When YOI [P4/nmm] is calculated with SevenNet-l3i5+D3(BJ) (machine-learned potential), the cell volume per atom is 23.4 Å³/atom. We ran DFT (PBE) on a (100)-oriented surface of Co2Al5 [#12] (8.4 Å thick) and found that its density of states within about 0.2 eV of the Fermi energy is 0.424 states/eV per atom.